Crystal; Space group; Method; Result
Ga3(SeO4)2F5; C2/c; a calculation of effective masses (r2SCAN on HSE06's structure, without spin-orbit coupling); "energy separation between the CBM and the opposite-spin conduction band edge 0.00 eV; energy of the next band above the CBM at the same k-point, relative to the CBM 0.96 eV; minimum splitting between the top two valence bands near the VBM 0.00 eV; hole effective mass in the lightest direction 4.04 m0; magnitude of the exchange splitting of the valence band edge 0.00 eV; splitting between the top two valence bands at the VBM 0.02 eV"
SnP2O7 (tin(IV) pyrophosphate); P63/m; a calculation of effective masses (r2SCAN on HSE06's structure, without spin-orbit coupling); "energy separation between the CBM and the opposite-spin conduction band edge 0.00 eV; energy of the next band above the CBM at the same k-point, relative to the CBM 0.81 eV; minimum splitting between the top two valence bands near the VBM 0.00 eV; hole effective mass in the lightest direction 6.79 m0; largest principal effective mass of holes 40.93 m0; magnitude of the exchange splitting of the valence band edge 0.00 eV"
NaGa3Se2O8F6; R-3m; a calculation of effective masses (r2SCAN on HSE06's structure, without spin-orbit coupling); "energy separation between the CBM and the opposite-spin conduction band edge 0.00 eV; energy of the next band above the CBM at the same k-point, relative to the CBM 1.77 eV; minimum splitting between the top two valence bands near the VBM 0.00 eV; hole effective mass in the lightest direction 8.27 m0; largest principal effective mass of holes 9.44 m0; magnitude of the exchange splitting of the valence band edge 0.00 eV"
KHTe; Pbca; a calculation of effective masses (r2SCAN on HSE06+D3's structure, without spin-orbit coupling); "energy separation between the CBM and the opposite-spin conduction band edge 0.00 eV; energy of the next band above the CBM at the same k-point, relative to the CBM 0.21 eV; minimum splitting between the top two valence bands near the VBM 0.00 eV; hole effective mass in the lightest direction 0.76 m0; largest principal effective mass of holes 3.35 m0; magnitude of the exchange splitting of the valence band edge 0.00 eV"